Calculated properties

* zinc-blende indium bismuthide, ε_biax = +3% in the (110) plane: DFT-PBEsol mean in-plane stress (negative in compression) 1.721 GPa
* AlInAsSb (No. 25), under biaxial strain of +3% in the (100) plane, other dimensions fixed: DFT-PBE mean in-plane stress (negative in compression) 2.990 GPa
* Mo3ReS5Se3 (P3m1), -0.8% biaxial strain in the (0001) plane: PBE+D3(BJ) mean in-plane stress (negative in compression) -1.525 GPa
* GaIn3Cd2O8 (No. 166), under biaxial strain of +1.6% in the (0001) plane, other dimensions fixed: DFT-PBE mean in-plane stress (negative in compression) 4.683 GPa
* SnCsI2Br (No. 123), under biaxial strain of +2.4% in the (001) plane, other dimensions fixed: revPBE mean in-plane stress (negative in compression) 0.810 GPa
* Ca2ZnO3 (Immm), +3.6% biaxial strain in the (001) plane, other dimensions held: DFT-PBE mean in-plane stress (negative in compression) 8.603 GPa
* CoCuSr4N4 (No. 12), under biaxial strain of +1% in the (001) plane, other dimensions fixed: DFT-PBEsol (remark: doubtful) mean in-plane stress (negative in compression) 1.845 GPa
* ordered W0.75Mo0.25O3 (No. 99), ε_biax = -0.75% in the (001) plane: DFT-PBEsol mean in-plane stress (negative in compression) -3.355 GPa